{"compound": "orthorhombic iridium indium telluride Ir3In6Te", "space_group": "Fmm2, orthorhombic", "system": "(011) slab", "method": "DFT (r2SCAN)", "specific surface energy [J m⁻²]": 1.0}
{"compound": "W3Ni3C", "space_group": "Fd-3m", "system": "(311) surface, no spin", "method": "DFT (r2SCAN)", "specific surface energy [J m⁻²]": 3.0}
{"compound": "orthorhombic intermetallic WPt2", "space_group": "Cmcm, orthorhombic", "system": "(001) slab", "method": "DFT (r2SCAN)", "specific surface energy [J m⁻²]": 2.1}
{"compound": "rhombohedral lithium mercury tin fluoride Li2HgSn2F12", "space_group": "R-3, rhombohedral", "system": "(01-15) slab", "method": "r2SCAN+rVV10", "specific surface energy [J m⁻²]": 0.5}